hybrid DFT (HSE06) run on NaLiMg2B2N4 in C222 (remark: doubtful: it includes the strain energy of another functional's geometry) finished: ΔE_mix vs. I4̄m2 LiMgBN₂ and I4̄m2 NaMgBN₂ = -2.604 meV/atom